We ran DFT-r2SCAN on Rb2CaV2O7 (space group P21/c) and found that its electron band mass is 23.00 m0.